Al₂ZnY (Cmcm, orthorhombic); r²SCAN; bulk elastic modulus 83 GPa
Ag₂Sc (Cmcm, orthorhombic); r²SCAN; Sc 3d contribution to N(EF) in states per eV per Sc atom 0.88; Ag 4d contribution to N(EF) in states per eV per Ag atom 0.049
MgCa₄F₁₀ (I4/m, tetragonal); r²SCAN; electron DOS effective mass 0.57 mₑ; CB effective density of states at room temperature 1.1e+19 per cm³; ΔE to next CB 1.18 eV; hole mass 2.4 mₑ; hole density-of-states effective mass 7.4 mₑ; valence band effective density of states Nv at room temperature 5.1e+20 per cm³
In₃FrBr₈ (P3̄m1, trigonal); r2SCAN+rVV10; V/N 47.8 Å^3/atom
AgLi₂Ge (R3̄m, rhombohedral); r²SCAN; elastic modulus c11 126 GPa; elastic modulus c12 39.8 GPa; elastic modulus c13 9.7 GPa; elastic modulus c33 141 GPa; elastic modulus c44 25.2 GPa; elastic modulus c14 18.8 GPa
Ni₂TaTe₃ (P2₁/m, monoclinic); r2SCAN+rVV10; mean atoms-in-molecules (AIM) basin volume for Ni 12.9 Å^3; mean atoms-in-molecules (AIM) basin volume for Ta 14.5 Å^3; mean atoms-in-molecules (AIM) basin volume for Te 32.2 Å^3
Cs₂Ca₂P₆O₁₈·2H₂O (P2₁/c, monoclinic); r2SCAN shifted to the HSE06 gap; refractive index at 589 nm at 38° to the c axis 1.53; real part of the refractive index at 589 nm with the electric field 12° off the a axis 1.55; refractive index nb at 589 nm 1.56
SnCr₃Cu₂S₈ (R3̄m, rhombohedral); r²SCAN; d ln M/d ln V 0.60; bulk modulus 91.2 GPa
Cu₂Y₂Se (R3̄m, rhombohedral); r²SCAN; position of the reflectivity dip 520 nm; R at the reflectance dip 17 %
LiZnCl3 (Cmc21); r2SCAN+rVV10 shifted to the HSE06 gap; na(589 nm) 1.75; refractive index nb at 589 nm 1.74; index of refraction for c-polarized light (589 nm) 1.77
AlFeF₆ (R3̄, rhombohedral); GW (G0W0@r2SCAN); calculated lowest direct bandgap 6.95 eV; calculated band gap with SOC 6.95 eV; Z factor at the valence band edge 0.77; spectral weight of the quasiparticle peak at the CBM 0.70
K2PrCl5 (Pnma); r2SCAN+rVV10; B/G ratio 1.75; longitudinal elastic wave velocity (vl) 3.72 km/s; S-wave velocity VS 2.12 km/s; average sound speed v_avg 2.35 km/s; T_Debye 233 K; minimum lattice thermal conductivity κ_min 0.49 W/mK
ScYSi₂ (Amm2, orthorhombic); r²SCAN; mean atoms-in-molecules (AIM) basin volume for Y 15.9 Å^3; mean atoms-in-molecules (AIM) basin volume for Sc 12.7 Å^3; mean atoms-in-molecules (AIM) basin volume for Si 25.7 Å^3
PbHCl₃ (P1̄, triclinic); r2SCAN shifted to the HSE06 gap+SOC; photon energy at which the direct absorption coefficient reaches 1 μm⁻¹ 4.10 eV; calculated E_onset − Eg 0.06 eV; photon energy at which the direct absorption coefficient reaches 10 μm⁻¹ 4.44 eV; α_dir(589 nm) 0.00 per μm; ideal solar conversion efficiency of a 0.5 micron thick PV cell without phonon-assisted absorption 0.0 %
Y₈Si₃SeS₄ (R3̄m, rhombohedral); r²SCAN; unscreened plasma frequency 3.66 eV; RMS Fermi velocity 7.31 ×10⁵ m/s; interconnect figure of merit ρλ 27.0 ×10⁻¹⁶ Ω m²; lowest Drude plasma frequency 3.63 eV; ωp,max 3.67 eV; resistivity–mean free path product along the best axis 26.6 ×10⁻¹⁶ Ω m²
manganese(III) fluoride (MnF₃) (P321, trigonal); r2SCAN+U; magnetic moment 1.00 μB per atom
CuMnZr₄ (P4/mcc, tetragonal); r²SCAN; magnetic moment 0.00 μB per atom
Sc5Co2Te (I4/mcm); r²SCAN; D(EF) with spin-orbit interaction 0.67 per eV per atom
YEuF₅ (C2/c, monoclinic); r²SCAN; electron DOS effective mass 0.56 mₑ; CB effective density of states at room temperature 1.1e+19 per cm³; separation between the lowest conduction band and the next one of the same spin 0.41 eV; ΔE from CBM to opposite-spin CBM 0.19 eV; hole density-of-states effective mass 44 mₑ; valence band effective density of states Nv at room temperature 7.3e+21 per cm³
MoVSr₂O₆ (Cmmm, orthorhombic); r2SCAN+U; valence band effective density of states Nv at room temperature 6.5e+19 per cm³; energy separation to the next valence band of the same spin 0.64 eV; magnitude of the VBM offset between spin channels 0.37 eV
Fr2CrBr4 (I4/mmm); r2SCAN+U+rVV10; E_f -1.58 eV atom⁻¹
beta-VO(SO4) (Pnma); r2SCAN+U shifted to the HSE06 gap; photon energy at which the direct absorption coefficient reaches 1 μm⁻¹ 4.92 eV; calculated E_onset − Eg 1.54 eV; photon energy at which the direct absorption coefficient reaches 10 μm⁻¹ 5.13 eV; α_dir(589 nm) 0.00 per μm; ideal solar conversion efficiency of a 0.5 micron thick PV cell without phonon-assisted absorption 0.4 %
RhNiCo₂ (I4̄m2, tetragonal); r²SCAN; volume magnetization μ0M 1.40 T; spin polarization at EF -59 %
Al₂MgB₂₈ (Cm, monoclinic); r²SCAN; electron effective mass 0.80 mₑ